Calculated properties

Q: What does ωB97M-V/SMD//B3LYP-D4 give for the third intermediate in the aqueous cleavage of the Zr-O bond of Zr(OSiH3)2(OH)-OSiH3 (a cluster model of a silicate of Zr) by HF with H3O⁺ (3 further explicit waters, etchant at 1 mol/L, its parts already together, a path on which the metal first binds the new group; at this point: with the bond whole and a new group other than water on the metal)?
A: The Wiberg bond order between the central Zr and the leaving O is 0.34, the intrinsic atomic orbital partial charge on the central zirconium atom is 1.80 e, the intrinsic atomic orbital (IAO) charge of the departing oxygen is -0.85 e and the Wiberg bond index (WBI) for the new Zr-F bond is 0.72.